InGaV2O8 [C2/m] | HSE06 (remark: doubtful: it includes the strain energy of another functional's geometry) | ΔE_mix vs. Cmcm InVO4 and Cmcm GaVO4: -0.363 meV/atom
Be4SeO3 [P-43m] | PET-OMat-S (machine-learned potential) | isotropic shear modulus μ (Hill approximation): 74.89 GPa | Hill-averaged Young's modulus: 190.6 GPa | highest phonon frequency at q = 0 for the cell used in the calculation: 873.9 cm⁻¹ | ΔE_mix vs. F-43m BeSe and F-43m BeO: 419.7 meV/atom | polycrystalline Poisson's ratio ν (Hill average): 0.273 | polycrystalline longitudinal sound velocity: 8.139 km/s